Crystal, Space group, System, Functional, Remark, E_vac − E_VBM [eV]
Hf2PSeSCl, -, sheet, r2SCAN+rVV10, doubtful, 5.5
InAl3N4, "P3m1, #156", "(11-20) slab, 4.8 Å slab", r2SCAN meta-GGA, -, 5.3
zircon-type HfSiO4, -, "(1 1 0) slab, 9.3 Å slab", GGA-PBE, -, 7.9
Hf2S3O, "P21, #4", "(0 0 1) slab, 19.7 Å slab", GGA-PBE, -, 5.2